Calculations on the reaction O-H* + Ru(acac)3 → O-Ru(acac)2* + Hacac (Ru(acac)3 = tris(acetylacetonato)ruthenium) at a full inhibitor layer of bis(dimethylamino)dimethylsilane (bound by SiMe2(NMe2)2 + H* → SiC4H12N* + C2H7N; 2.1 per nm²), less one molecule per cell, on amorphous SiO2 with 4.1 OH per nm² (1.45 nm² cell) with r²SCAN+rVV10 (remark: one patch of a glass that a learned potential made; the reference layer relaxed to a lower form; the slab has a lower form) yield a transition-state H-O distance of the reacting pairs, shorter of the two of 1.02 angstrom, a longer of the two reacting H-O distances at the TS of 1.44 angstrom, a shortest of 3 reacting Ru–O distances in the TS geometry of 2.05 angstrom and a largest of 3 reacting Ru–O interatomic distances at the saddle point of 2.78 angstrom.
Calculations on the reaction [C5H6O2]H* + HfCp(OMe)3 → [C5H6O2]Hf(C5H5)(OMe)2* + MeOH (HfCp(OMe)3 = (cyclopentadienyl)trimethoxohafnium) at a full inhibitor layer of acetylacetone (enol) (bound by Hacac → C5H7O2* + ½ H2; 2.5 per nm²) on clean Ru(0001) surface (1.57 nm² cell) with r²SCAN+rVV10 yield a transition-state H-O distance of the reacting pairs, shorter of the two of 1.21 angstrom, a longer of the two reacting H-O distances at the TS of 1.21 angstrom, a transition-state Hf-O distance of the reacting pairs, shorter of the two of 2.10 angstrom and a longer of the two reacting Hf-O distances at the TS of 2.28 angstrom.
With r²SCAN+rVV10, we obtain for the reaction [C4H10N]H* + RuO4 → [C4H10N]ORuO2(OH)* at a full inhibitor layer of butylamine (bound by BuNH2 → C4H11N*; 1.7 per nm²) on amorphous Si₃N₄, surface groups: 4.3 NH₂/nm² + 4.3 NH/nm² (1.16 nm² cell) (remark: one patch of a glass that a learned potential made; the slab has a lower form) an interatomic distance between the reacting hydrogen and oxygen atoms at the transition state of 1.17 angstrom, an interatomic distance between the reacting carbon and oxygen atoms at the transition state of 2.79 angstrom and an interatomic distance between the reacting carbon and hydrogen atoms at the transition state of 1.39 angstrom.
Calculations on the reaction Ru(tmm)(CO)3 → C7H5O3Ru* + H* (by C-H scission, and then H2O leaves to the gas; Ru(tmm)(CO)3 = tricarbonyl(trimethylenemethane)ruthenium) at a full inhibitor layer of acetylacetone (enol) (bound by Hacac + OH* → C5H7O2* + H2O; 2.8 per nm²), less one molecule per cell, on wz-CoO(0001) with 5.7 bridging OH nm⁻², as a model of the native oxide on cobalt (1.40 nm² cell) with r²SCAN+rVV10 (remark: an unconfirmed saddle; other bonds change too) yield an interatomic distance between the reacting hydrogen and oxygen atoms at the transition state of 1.23 angstrom, an interatomic distance between the reacting carbon and cobalt atoms at the transition state of 2.12 angstrom, an interatomic distance between the reacting carbon and hydrogen atoms at the transition state of 1.43 angstrom and an interatomic distance between the reacting oxygen and cobalt atoms at the transition state of 2.90 angstrom.
With r²SCAN+rVV10, we obtain for the reaction O-H* + Hf(OtBu)4 → O-Hf(OtBu)3* + tBuOH (Hf(OtBu)4 = tetrakis(tert-butoxo)hafnium) at a full inhibitor layer of (dimethylamino)trimethylsilane (bound by SiMe3(NMe2) + H* → SiC3H9* + C2H7N; 2.5 per nm²) on amorphous HfO₂ film surface with an areal OH density of 6.7/nm² (1.19 nm² cell) (remark: a surface atom is drawn up, over an unknown barrier; one patch of a glass that a learned potential made) a transition-state H-O distance of the reacting pairs, shorter of the two of 1.20 angstrom, a longer of the two reacting H-O distances at the TS of 1.23 angstrom, a transition-state Hf-O distance of the reacting pairs, shorter of the two of 2.17 angstrom and a longer of the two reacting Hf-O distances at the TS of 2.18 angstrom.
Calculations on the reaction [C4H10O3Si]H* + MoO2Cl2 → [C4H10O3Si]MoOCl2(OH)* at a full inhibitor layer of butyltrihydroxysilane (bound by Si(nBu)(OH)3 → SiC4H11O3* + ½ H2; 5.6 per nm²), less one molecule per cell, on pristine TiN(100) (1.78 nm² cell) with r²SCAN+rVV10 yield a transition-state H-O distance of the reacting pairs, shorter of the two of 1.20 angstrom, a longer of the two reacting H-O distances at the TS of 1.23 angstrom and an interatomic distance between the reacting molybdenum and oxygen atoms at the transition state of 2.19 angstrom.
With r²SCAN+rVV10, we obtain for the reaction O-H* + AlMe2(OiPr) → O-AlMe2* + iPrOH (AlMe2(OiPr) = isopropoxodimethylaluminium) at a full inhibitor layer of bis(dimethylamino)dimethylsilane (bound by SiMe2(NMe2)2 + H* → SiC4H12N* + C2H7N; 1.8 per nm²) on amorphous Al₂O₃ film surface with an areal OH density of 7.2/nm² (1.11 nm² cell) (remark: one patch of a glass that a learned potential made; the slab has a lower form) a transition-state H-O distance of the reacting pairs, shorter of the two of 1.21 angstrom, a longer of the two reacting H-O distances at the TS of 1.24 angstrom, a transition-state Al-O distance of the reacting pairs, shorter of the two of 1.87 angstrom and a longer of the two reacting Al-O distances at the TS of 1.92 angstrom.